{"formula": "PuCs2O2Cl4", "sg": "C2/m, monoclinic", "xc": "r2SCAN+rVV10", "average Cs vibrational frequency ω_av [cm-1]": 57, "average Pu vibrational frequency ω_av [cm-1]": 128, "average O vibrational frequency ω_av [cm-1]": 417, "average Cl vibrational frequency ω_av [cm-1]": 147}
{"formula": "Y2Ti2O5S2", "sg": "I4/mmm", "case": "at 300 K", "xc": "r²SCAN", "50% thermal conductivity accumulation frequency at 100 nm grain size [cm-1]": 115, "90% thermal conductivity accumulation frequency at 100 nm grain size [cm-1]": 331}